[DFT-r2SCAN] gallium(III) arsenide, interstitial hydrogen atom (Hᵢ), C3v-symmetric defect, net charge -1: length of the H–Ga bond at the defect center in a supercell of 64 lattice sites with single-k-point sampling = 1.653 angstrom, net spin magnetic moment = 0 Bohr magnetons
[DFT-r2SCAN] gallium(III) phosphide, interstitial hydrogen atom (Hᵢ), C3v-symmetric defect, net charge -1: length of the H–Ga bond at the defect center in a supercell of 64 lattice sites with single-k-point sampling = 1.705 angstrom, net spin magnetic moment = 0 Bohr magnetons